Calculated properties

Calculations on a substitutional Te impurity at the S site (Te_{S}) (site 1 of 2) in Sc₄SiS₃ (space group I4/mmm, no. 139) (1 in 12) with r2SCAN+SOC yield a DOS within ~0.4 eV of EF of 0.375 states/eV per atom.
With OFR2, we obtain for a neutral Mg antisite on the Sc site (Mg_{Sc}) in MgSc₂Al₉ (space group P4/mmm, no. 123) (48-atom cell) a DOS within ~0.4 eV of EF of 0.369 states/eV per atom.
With PBEsol, we obtain for a substitutional Co impurity at the Pd site (Co_{Pd}) in Ca₃Pd₂Ag₇ (space group R-3m, no. 166) (25% Co) a DOS within ~0.4 eV of EF of 0.546 states/eV per atom, a spin polarization near EF of -23.76 %, a total spin magnetic moment of the cell of 1.421 Bohr magnetons and a largest local spin magnetic moment μ_spin of 1.575 Bohr magnetons.
With PBEsol, we obtain for a substitutional Sn impurity at the Al site (Sn_{Al}) (site 1 of 4) in Sr₃CaAl₈ (space group P3m1, no. 156) (1 in 24) a DOS within ~0.4 eV of EF of 0.495 states/eV per atom.